Crystal & Symmetry & System & Theory & Remark & Surface energy [J/m²] \\
\hline
W3GeSi5 & Fmm2 & (010) surface, 20.5 Å film & r2SCAN+SOC & doubtful: it includes the strain energy of another functional's geometry & 2.4 \\